HfNbCN [R3m], O substituting for N, 25% O / LDA / electronic density of states near the Fermi level (within about 0.4 eV): 0.287 states/eV per atom